Computed values

- bare Ta(110) surface, Ta atom (in Cl4Ta; bonded to 4 Cl, and to Ta of the surface) of the adsorbed product of the step TaCl5 → TaCl4* + Cl*, at a coverage of 0.81/nm²: PBEsol ΔSCF on r2SCAN+rVV10 geometries (remark: its lab check passed, but had no case like this; the product may have lower forms; less sure for a transition metal in a compound) Ta 4f7/2 binding energy (referenced to the Fermi level, calibrated to one measured line) 23.04 eV, Ta 4f7/2 relative binding energy (substrate line set to zero) 1.48 eV